Calculated properties

## RuAl7 (P2/m)
SG4 results
volume: 15.2 Å³/atom

## BaAl2GaSi (I4mm)
DFT-PBEsol results
volume: 21.3 Å³/atom

## Mg2SnGeAs2P2 (C2)
DFT-PBEsol results
volume: 24.6 Å³/atom

## Ru3Co2Al5 (P4/mmm)
DFT-HSE06 results
volume: 12.4 Å³/atom

## PbGaAlS4 (P4/nbm)
vdW-DF3-opt1 results
volume: 22.8 Å³/atom

## MgZnCdHgSe4 (I-4)
DFT-PBEsol results
volume: 26.2 Å³/atom

## CdZn4Se4Te (R3m), ε_biax = +0.8% in the (11-20) plane
DFT-HSE06 results
volume: 25.6 Å³/atom

## La2AsBr2 (C2/m)
vdW-DF-cx results
volume: 31.9 Å³/atom

## Zr3Mn3Co3SiGe2 (Imm2)
HISS results
volume: 13.1 Å³/atom

## SnTaNbO6 (Cm), ε_biax = -0.5% in the (001) plane
Hartree-Fock results
remark: doubtful: the cell isn't fully relaxed
volume: 16.6 Å³/atom

## ZrTe2S6 (C2/m)
optB88-vdW results
volume: 24.9 Å³/atom

## In3AlN2As2 (C2)
DFT-PBEsol results
volume: 19.3 Å³/atom